Computed values

At the r2SCAN+D3(BJ) level, CH₃SiNO in #62 (under 6 GPa pressure) shows a volume of 9.3 A^3/atom.